{"formula": "underdense amorphous InGaZnO₄ of density 5.53 g/cm³", "case": "O atom (bonded to 1 In, 1 Ga and 2 Zn at 1.84 to 2.47 Å), sample 2, generated by quenching, no defect introduced", "xc": "r²SCAN with semicore states", "remark": "such values missed their lab check; a learned potential made the glass", "C_Q (e²qQ/h) of ¹⁷O [MHz]": 3.57}
{"formula": "amorphous In-Ga-Zn oxide (In:Ga:Zn = 4:1:1)", "case": "O atom (bonded to 3 In and 1 Zn; 3.69 Å from the defect) at an O vacancy (charge 0; the missing O was bonded to 4 In; nearest metals In at 1.7 Å, In at 1.9 Å, In at 2.4 Å, In at 2.7 Å and In at 3.5 Å)", "xc": "LAK on r²SCAN geometries", "remark": "such values missed their lab check; a learned potential made the glass", "C_Q (e²qQ/h) of ¹⁷O [MHz]": -3.55}
{"formula": "amorphous oxide with a metal composition of In:Ga:Zn = 2:1:1", "case": "O atom (bonded to 4 In; 3.72 Å from the defect) at interstitial H (charge -1; as a hydroxyl; nearest metals In at 2.5 Å, In at 2.7 Å, Zn at 2.8 Å, Zn at 2.8 Å and In at 2.9 Å)", "xc": "r2SCAN", "remark": "such values missed their lab check; a learned potential made the glass; the structure isn't a minimum in HSE06; metals trap two of the electrons, and in HSE06 such forms are almost never as stable as charge +1; includes a lasting rearrangement of the glass", "C_Q (e²qQ/h) of ¹⁷O [MHz]": -2.81, "electric-field-gradient (EFG) asymmetry η": 0.54}
{"formula": "amorphous oxide with a metal composition of In:Ga:Zn = 3:1:2", "case": "O atom (bonded to 2 In and 1 Ga; 3.12 Å from the defect) at an O vacancy holding one H (charge -1; as H on metal; the missing O was bonded to 3 In; nearest metals In at 1.5 Å, In at 2.2 Å, Ga at 2.5 Å, In at 2.7 Å and In at 3.5 Å)", "xc": "r2SCAN", "remark": "such values missed their lab check; a learned potential made the glass; it may ionize in a larger cell; metals trap two of the electrons, and in HSE06 such forms are almost never as stable as charge +1; includes a lasting rearrangement of the glass", "C_Q (e²qQ/h) of ¹⁷O [MHz]": 5.93, "electric-field-gradient (EFG) asymmetry η": 0.10}
{"formula": "Ga-Zn-O in the amorphous phase (Ga:Zn at. ratio 1:1)", "case": "O atom (bonded to 1 Ga and 3 Zn at 1.87 to 2.33 Å), sample 2, generated by quenching, no defect introduced", "xc": "r²SCAN with semicore states", "remark": "such values missed their lab check; a learned potential made the glass; the sign means little, as η is near 1", "C_Q (e²qQ/h) of ¹⁷O [MHz]": 3.63}
{"formula": "amorphous oxide with a metal composition of In:Ga:Zn = 1:3:2", "case": "O atom (bonded to 2 Ga and 1 Zn; 2.96 Å from the defect) at an O vacancy holding one H (charge +1; as H on metal; the missing O was bonded to 1 Ga and 3 Zn; nearest metals Ga at 1.7 Å, Zn at 2.1 Å, Zn at 2.1 Å, Zn at 2.3 Å and Ga at 3.0 Å)", "xc": "r2SCAN", "remark": "such values missed their lab check; a learned potential made the glass", "C_Q (e²qQ/h) of ¹⁷O [MHz]": 4.65, "electric-field-gradient (EFG) asymmetry η": 0.37}
{"formula": "In-Ga-O in the amorphous phase (In:Ga at. ratio 3:1)", "case": "O atom (neighbours In at 2.11 Å (which has 4 O), In at 2.19 Å (6 O), In at 2.27 Å (6 O), In at 2.45 Å (5 O); 2.59 Å from the defect) at an O vacancy (charge +2; the missing O was bonded to 3 In; nearest metals In at 2.3 Å, In at 2.5 Å, In at 2.6 Å, In at 2.6 Å and Ga at 3.5 Å)", "xc": "r2SCAN", "remark": "such values missed their lab check; a learned potential made the glass", "C_Q (e²qQ/h) of ¹⁷O [MHz]": -4.21, "electric-field-gradient (EFG) asymmetry η": 0.45}
{"formula": "amorphous oxide with a metal composition of In:Ga:Zn = 2:2:1", "case": "O atom (bonded to 1 In, 1 Ga and 1 Zn at 1.82 to 2.20 Å), sample 1, generated by quenching, no defect introduced", "xc": "LAK on r²SCAN geometries", "remark": "such values missed their lab check; a learned potential made the glass", "C_Q (e²qQ/h) of ¹⁷O [MHz]": -3.36}
{"formula": "amorphous oxide with a metal composition of In:Ga:Zn = 5:1:3", "case": "O atom (bonded to 4 In; 3.39 Å from the defect) at interstitial H (charge +1; as a hydroxyl; nearest metals Zn at 2.4 Å, In at 2.7 Å, Ga at 2.8 Å, In at 2.8 Å and Zn at 3.0 Å)", "xc": "LAK on r²SCAN geometries", "remark": "such values missed their lab check; a learned potential made the glass; the sign means little, as η is near 1", "C_Q (e²qQ/h) of ¹⁷O [MHz]": -2.44}
{"formula": "In-Zn-O in the amorphous phase (In:Zn at. ratio 1:3)", "case": "O atom (bonded to 1 In and 3 Zn; 3.36 Å from the defect) at an O vacancy (charge 0; the missing O was bonded to 1 In and 3 Zn; nearest metals Zn at 1.8 Å, Zn at 1.8 Å, Zn at 1.8 Å, In at 2.2 Å and Zn at 3.1 Å)", "xc": "r2SCAN", "remark": "such values missed their lab check; a learned potential made the glass; includes a lasting rearrangement of the glass; the sign means little, as η is near 1", "C_Q (e²qQ/h) of ¹⁷O [MHz]": 1.61, "electric-field-gradient (EFG) asymmetry η": 0.94}
{"formula": "amorphous oxide with a metal composition of In:Ga:Zn = 4:2:3", "case": "O atom (bonded to 2 In and 2 Zn; 3.20 Å from the defect) at interstitial H (charge +1; as a hydroxyl; nearest metals Ga at 2.4 Å, Zn at 2.5 Å, In at 2.5 Å, Zn at 2.7 Å and In at 2.7 Å)", "xc": "r2SCAN", "remark": "such values missed their lab check; a learned potential made the glass", "C_Q (e²qQ/h) of ¹⁷O [MHz]": 2.22, "electric-field-gradient (EFG) asymmetry η": 0.33}
{"formula": "amorphous oxide with a metal composition of In:Ga:Zn = 1:1:2", "case": "O atom (bonded to 2 In and 1 Zn; 2.68 Å from the defect) at interstitial H (charge +1; as a hydroxyl; nearest metals Zn at 2.2 Å, Zn at 2.5 Å, Zn at 2.5 Å, In at 2.7 Å and Zn at 3.1 Å)", "xc": "HSE06 on r²SCAN geometries", "remark": "such values missed their lab check; a learned potential made the glass", "C_Q (e²qQ/h) of ¹⁷O [MHz]": 5.09}
{"formula": "amorphous In-Ga oxide (In:Ga = 2:1)", "case": "O atom (bonded to 3 In; 3.03 Å from the defect) at an O vacancy (charge +2; the missing O was bonded to 1 In and 2 Ga; nearest metals Ga at 2.1 Å, In at 2.4 Å, Ga at 2.6 Å, In at 3.3 Å and In at 3.3 Å)", "xc": "r2SCAN", "remark": "such values missed their lab check; a learned potential made the glass", "C_Q (e²qQ/h) of ¹⁷O [MHz]": 2.46, "electric-field-gradient (EFG) asymmetry η": 0.79}
{"formula": "amorphous In2O3", "case": "O atom (bonded to 4 In; 3.77 Å from the defect) at interstitial H (charge +1; as a hydroxyl; nearest metals In at 2.5 Å, In at 2.6 Å, In at 2.7 Å, In at 2.7 Å and In at 2.7 Å)", "xc": "HSE06 on r²SCAN geometries", "remark": "such values missed their lab check; a learned potential made the glass; the sign means little, as η is near 1", "C_Q (e²qQ/h) of ¹⁷O [MHz]": 2.16}
{"formula": "amorphous In-Ga-Zn oxide (In:Ga:Zn = 2:1:3)", "case": "O atom (bonded to 1 In, 1 Ga and 2 Zn at 1.86 to 2.20 Å) (the lower in coupling of 2 such), defect-free, quenched sample 2", "xc": "r²SCAN with semicore states", "remark": "such values missed their lab check; a learned potential made the glass", "C_Q (e²qQ/h) of ¹⁷O [MHz]": -2.58}
{"formula": "amorphous form of Ga₂O₃", "case": "O atom (bonded to 3 Ga at 1.81 to 2.23 Å), sample 3, generated by quenching, no defect introduced", "xc": "r2SCAN", "remark": "such values missed their lab check; a learned potential made the glass", "C_Q (e²qQ/h) of ¹⁷O [MHz]": 4.18, "electric-field-gradient (EFG) asymmetry η": 0.04}